Computed values

According to PBE, monoclinic ordered CuGa0.5Al0.5O2 in C2/m, #12 ((001) in-plane biaxial strain of -1.5%, no out-of-plane cell relaxation) has a nearest-neighbor distance averaged over all atoms of 1.873 angstrom, a shortest Ga–X distance (X in the first shell) of 1.977 angstrom and a d_max from Ga to its first coordination shell of 2.009 angstrom.
At the WC level, Ga2AlAsSb2 in P3m1 (+1% biaxial strain in the (0001) plane) shows a mean atomic volume of 27.3 Å^3/atom.